First-principles data

Crystal; Space group; System; Method; Remark; Result; lab value
bare α-Al2O3(0001) slab; -; ordered monolayer of the amine C4H11N (R-NH2 → RNH2*, R = butyl); BEEF-vdW on rev-vdW-DF2 geometries; this kind of calculation missed its lab check; SAM packing density with the lowest energy per adsorbate (2.56 vs 3.41 vs 5.11) 2.56 molecules/nm²; -
CH3CH2CH2(ads) → CH3CH2CH(ads) + H(ads) on Ni-terminated δ-Ni2Si(100) (axes b < a < c); -; -; RPBE//rev-vdW-DF2; -; activation energy from the adsorbed reactant 0.75 eV; -
NiSi (102); Pnma, no. 62; outer planes as cut: Ni/Ni/Si/Ni at depths of 0.0/0.6/1.2/1.3 Å, axes: 5.2 × 3.4 × 5.6 Å; RPBE//rev-vdW-DF2; not checked against measurements; WF 3.97 eV; NiSi (Pnma): work function = 4.82 eV
low-density a-InGaZnO4 model with ρ = 5.53 g·cm⁻³; -; "10 O atoms (those within 4 Å of the defect) at an O vacancy (charge 0; the missing O was bonded to 2 In, 1 Ga and 1 Zn; nearest metals Zn at 1.5 Å, Ga at 1.6 Å, In at 2.3 Å, In at 2.6 Å and Zn at 3.8 Å)"; r2SCAN; "not checked against measurements; a learned potential made the glass"; average initial-state O 1s core-level binding energy shift relative to the same atoms in the defect-free structure -0.03 eV; -
additional Ca atom in carbon-doped oxide (SiCOH) with one methyl per Si atom; -; charge 0, mean over cells' lowest sites; DD-PBE0 on r²SCAN geometries; "not checked against measurements; the glass is a bond-switching model"; E_sol vs. isolated Ca atom -1.38 eV; -
a-InGaZnO (In:Ga:Zn = 4:1:1); -; O atom (bonded to 4 In at 2.15 to 2.21 Å), defect-free, quenched sample 4; HSE06 on r²SCAN geometries; "such values missed their lab check; a learned potential made the glass"; ¹⁷O C_Q 2.22 MHz; -
regular O atom near the interface of amorphous Al2O3 on β-Ga2O3(-201); -; 5.0 Å into the amorphous Al2O3 from interface 1, total charge +1, reaction: O-H → H on another O, sought towards the channel's middle; HSE06; "one path at one site in one model; not checked against measurements"; E_a (forward) 0.98 eV; -
gaseous Zr(N(CH3)2)4; -; -; PBE0-D3(BJ); -; "dipole moment (magnitude) 0.02 D; energy of the highest occupied molecular orbital (HOMO) -5.73 eV; calculated HOMO–LUMO separation 5.42 eV; ZPVE 850.6 kJ/mol; molar entropy in the standard state at 298 K 636 J/(mol K)"; -
AlMeCl2 adsorbed on Ru(0001), with a quarter layer of O in hcp hollows (2×2); -; coverage 0.99 per nm², intact; r²SCAN+rVV10; -; "net atoms-in-molecules (Bader) charge on the adsorbate 0.24 e; work function change upon adsorption -0.32 eV"; -
amorphous SiO2 with 4.1 OH per nm²; -; "O atom (in C7H6O; bonded to C, and to Si of the surface; accepting an H bond from O) of reacted benzaldehyde (inserted into a surface Si-O bond), coverage 0.69 per nm²"; r²SCAN+rVV10; "one small patch, and a learned potential made the glass; the surface is metastable, as it has a lower form; other products may be lower"; "bonded O–C distance 1.43 Å; d(O–Si_surf) 1.64 Å; length of the hydrogen bond accepted from oxygen, measured between H and the acceptor 1.85 Å; height relative to the topmost heavy atom of the surface before adsorption -0.9 Å"; -
B2Mo3; P4/mbm, no. 127; -; r²SCAN+rVV10//rev-vdW-DF2; not checked against measurements; formation energy per atom -0.41 eV per atom; -
perovskite phase of BaTiO3; -; (110) film at 0% biaxial strain, space group R3m, pseudocubic axes a ≤ b; r²SCAN+rVV10; "this method missed its lab check; the cell is polar, so this may be a frozen ferroelectric's response; r2SCAN+rVV10 missed a lab check of how strain shifts anatase's soft mode"; "wavenumber of the soft transverse optical phonon polarised along a 175 cm⁻¹; soft phonon frequency for polarization along b 175 cm⁻¹; frequency of the c-polarised soft phonon 176 cm⁻¹; relative contribution of the soft mode to the lattice dielectric constant along a 0.14; fraction of the b-axis ionic permittivity due to the soft mode 0.14; Δε_soft/ε_ion along c 0.21"; -
gas-phase reaction IrCp(chd) + NH3 → Ir(NH2)(chd) + CpH; -; chd: 1,3-cyclohexadiene; transition-state theory on r²SCAN-D4//PBE0-D3(BJ); "not checked against measurements; the saddle lies below the separated products; the barrier from the reactants' complex may be much higher"; "log10 of the rate per molecule in s⁻¹ at a co-reactant partial pressure of 100 Pa and 200 °C -12.0; log10 of the rate per molecule in s⁻¹ at a co-reactant partial pressure of 100 Pa and 300 °C -9.5; log10 of the rate per molecule in s⁻¹ at a co-reactant partial pressure of 100 Pa and 400 °C -7.7"; -
amorphous Zr2Al2O7; -; reaction Al-O + NH3 → Al-NH2 + H-O of one molecule with one Al-O bond, at one 1.85 Å bond picked as typical, with the attacked Al bonded to 6 O, and the leaving O to 2 Al and 1 Zr at angles of 111° and 114° to the bond; r²SCAN+rVV10; "this method missed its lab check on reaction energies; a learned potential made the glass; other bonds change too; the search is unsure in glasses with a metal; the attacked bond doesn't fully break"; energy of the product minus that of the free molecule plus the empty glass 1.42 eV; -
Ir(111) with 1.0 Br/nm² on the terrace; -; etch step *IrBr + *Br → IrBr2(g) (the Ir is an adatom, and takes Br from the terrace), 1.02 nm² cell; RPBE//r²SCAN+rVV10; "not checked against measurements; the open-shell product is less sure; the saddle may be that of another motion"; effective barrier including desorption, defined as the largest rise from any state to a later state 3.42 eV; -
excess hydrogen atom in a-Ti60Ni40; -; in one cell, at the highest saddle of the easiest endless path, with nearby atoms Ni 1.62, Ti 1.91, Ti 1.95, Ti 2.05 Å away, without zero-point energy; PBEsol on rescaled r²SCAN geometries; "the same calculation in r2SCAN missed its lab check on diffusion barriers; for H in metallic glasses such barriers are mostly above the measured ones; a learned potential made the glass"; "activation energy of permeability (per atom, from H2 gas) -0.36 eV; E_a for diffusion 0.56 eV"; -
scandium-doped ZrO2 in the polar Pca2_1 phase, Sc on 12.5% of cation sites with compensating V_O on 3.12% of O sites; -; stress-free, one quasi-random Zr28Sc4O62 cell, lowest unconstrained path found for polarization reversal in 32 formula units; HSE06 on r²SCAN+rVV10 geometries; the polar phase is strongly distorted; calculated bandgap (at the transition state) 5.35 eV; -
clean Mo(110); -; "MoCl5 adsorbed on a full inhibitor layer of p-toluidine (bound by toluidine → C7H8N* + ½ H2; 2.0 per nm²), 1.54 nm² cell"; optB88-vdW//r²SCAN+rVV10; "not checked against measurements; the adsorbed precursor is ionized, so this holds only at about one per cell"; non-dissociative adsorption energy (negative if bound) -2.83 eV; -
a-HfO2 with a surface OH coverage of 6.7 per nm²; -; inhibitor layer of 1,2-ethanedithiol (bound by ethanedithiol + OH* → C2H5S2* + H2O), 1.19 nm² cell; ωB97M-V//r²SCAN+rVV10; "r2SCAN+rVV10 missed its lab check on layers' densities and losses; one patch of a glass that a learned potential made; the full layer is unfavourable at 200 °C and 100 Pa"; saturation density of molecules, until sites are exhausted or further molecules bind over 0.7 eV more weakly than the first 3.3 molecules per nm²; -
amorphous WO3 with 4.1 OH per nm² (a model of tungsten's native oxide); -; "MoCl5 adsorbed on a full inhibitor layer of butanethiol (bound by BuSH + OH* → C4H9S* + H2O; 4.1 per nm²), less one molecule per cell,, 1.46 nm² cell"; transition-state theory on HSE06-D3(BJ)//r²SCAN+rVV10; "not checked against measurements; one patch of a glass that a learned potential made; with estimated vibrations"; "Arrhenius parameter E_a of molecular desorption at 400 °C 1.43 eV; log10 of the rate coefficient for molecular desorption in s⁻¹ at 250 °C 3.5; log10 of the rate coefficient for molecular desorption in s⁻¹ at 400 °C 6.6; log10 of the rate coefficient for molecular desorption in s⁻¹ at 550 °C 8.5"; -
Y2Rh3Ge; R-3m; r2SCAN structure; HSE06 + Boltzmann transport with a constant mean free path; not checked against measurements; "transverse orbital magnetoresistance Δρ/ρ at Bλ = 100 T nm (averaged over three axes) 0.63 %; transverse orbital magnetoresistance Δρ/ρ at Bλ = 1000 T nm (averaged over three axes) 25 %; ordinary (orbital) longitudinal magnetoresistance averaged over three axes at a field–mean-free-path product of 100 T nm 0.42 %; ordinary (orbital) longitudinal magnetoresistance averaged over three axes at a field–mean-free-path product of 1000 T nm 19 %"; -
MgAl2O4 spinel; Fd-3m; C on Mg's site; HSE06; -; "r_min(C–O), charge state q = -2 1.29 Å; C dopant offset from the lattice site at q = -2 1.70 Å"; -
gas-phase DEA channel ZrCl3(O2CH) + e⁻ → ZrCl3⁻ + O2CH; -; -; PBE0-D3(BJ)//ωB97X-D3(BJ); "not checked against measurements; a ground state's spin is unsure"; thermodynamic threshold (T = 0 K) 3.78 eV; -
gaseous ZnO⁻; -; doublet, anion of: zinc monoxide; ωB97X-D3(BJ); -; "ZPVE 0.039 eV; harmonic frequency 627 cm⁻¹"; -